Simulation summary

r2SCAN+rVV10 run on Rb2Mn3S4 (Ibam), calculated at 300 K finished: lattice thermal conductivity within one 100 nm grain (a) = 1.8 W/(m K), lattice thermal conductivity within one 100 nm grain (b) = 1.5 W/(m K), lattice thermal conductivity within one 100 nm grain (c) = 1.1 W/(m K)
r2SCAN run on BiRuO4 (Pc), at 600 K finished: lattice thermal conductivity within one 100 nm grain (a) = 1.1 W/(m K), lattice thermal conductivity within one 100 nm grain (b) = 1.3 W/(m K), lattice thermal conductivity within one 100 nm grain (c) = 1.9 W/(m K)
r2SCAN run on RbPdAlF6 (Pnma), calculated at 300 K finished: lattice thermal conductivity within one 100 nm grain (a) = 0.73 W/(m K), lattice thermal conductivity within one 100 nm grain (b) = 1.7 W/(m K), lattice thermal conductivity within one 100 nm grain (c) = 0.74 W/(m K)
r2SCAN run on ZnGa2S4 (P-42m), at 600 K finished: lattice thermal conductivity within one 100 nm grain (a) = 4.7 W/(m K), lattice thermal conductivity within one 100 nm grain (b) = 4.7 W/(m K), lattice thermal conductivity within one 100 nm grain (c) = 3.4 W/(m K)
r2SCAN run on MgNb4O10 (P1), at 300 K finished: lattice thermal conductivity within one 100 nm grain (a) = 4.1 W/(m K), lattice thermal conductivity within one 100 nm grain (b) = 4.3 W/(m K), lattice thermal conductivity within one 100 nm grain (c) = 3.5 W/(m K)
r2SCAN run on La6MnSn2S14 (P3), calculated at 600 K finished: lattice thermal conductivity within one 100 nm grain (a) = 0.66 W/(m K), lattice thermal conductivity within one 100 nm grain (b) = 0.66 W/(m K), lattice thermal conductivity within one 100 nm grain (c) = 0.71 W/(m K)
r2SCAN run on Tb2S3 (Pnma), at 300 K finished: lattice thermal conductivity within one 100 nm grain (a) = 1.6 W/(m K), lattice thermal conductivity within one 100 nm grain (b) = 3.0 W/(m K), lattice thermal conductivity within one 100 nm grain (c) = 1.3 W/(m K)
r2SCAN run on RuSbO4 (P21/c), calculated at 600 K finished: lattice thermal conductivity within one 100 nm grain (a) = 11 W/(m K), lattice thermal conductivity within one 100 nm grain (b) = 9.5 W/(m K), lattice thermal conductivity within one 100 nm grain (c) = 12 W/(m K)
r2SCAN run on Ba4Ta2WO12 (R3m), calculated at 300 K finished: lattice thermal conductivity within one 100 nm grain (a) = 2.8 W/(m K), lattice thermal conductivity within one 100 nm grain (b) = 2.8 W/(m K), lattice thermal conductivity within one 100 nm grain (c) = 1.5 W/(m K)
r2SCAN run on ScIn(AsO4)2 (I-4m2), calculated at 300 K finished: lattice thermal conductivity within one 100 nm grain (a) = 4.5 W/(m K), lattice thermal conductivity within one 100 nm grain (b) = 4.5 W/(m K), lattice thermal conductivity within one 100 nm grain (c) = 5.5 W/(m K)
r2SCAN+U run on CoIn2GeO6 (R3), calculated at 600 K finished: lattice thermal conductivity within one 100 nm grain (a) = 3.3 W/(m K), lattice thermal conductivity within one 100 nm grain (b) = 3.3 W/(m K), lattice thermal conductivity within one 100 nm grain (c) = 3.0 W/(m K)
r2SCAN+rVV10 run on CuOsCl6 (C2/m), calculated at 300 K finished: lattice thermal conductivity within one 100 nm grain (a) = 2.0 W/(m K), lattice thermal conductivity within one 100 nm grain (b) = 0.54 W/(m K), lattice thermal conductivity within one 100 nm grain (c) = 4.7 W/(m K)
r2SCAN run on La3BeInS7 (P63), calculated at 600 K finished: lattice thermal conductivity within one 100 nm grain (a) = 0.73 W/(m K), lattice thermal conductivity within one 100 nm grain (b) = 0.73 W/(m K), lattice thermal conductivity within one 100 nm grain (c) = 1.1 W/(m K)
r2SCAN run on LiBeBO3 (P-1), calculated at 300 K finished: lattice thermal conductivity within one 100 nm grain (a) = 15 W/(m K), lattice thermal conductivity within one 100 nm grain (b) = 16 W/(m K), lattice thermal conductivity within one 100 nm grain (c) = 7.5 W/(m K)
r2SCAN+rVV10 run on Sr4SiP4 (P42/nmc), calculated at 600 K finished: lattice thermal conductivity within one 100 nm grain (a) = 1.4 W/(m K), lattice thermal conductivity within one 100 nm grain (b) = 1.4 W/(m K), lattice thermal conductivity within one 100 nm grain (c) = 1.4 W/(m K)
r2SCAN run on Ca4RhO6 (R-3c), calculated at 600 K finished: lattice thermal conductivity within one 100 nm grain (a) = 1.9 W/(m K), lattice thermal conductivity within one 100 nm grain (b) = 1.9 W/(m K), lattice thermal conductivity within one 100 nm grain (c) = 2.9 W/(m K)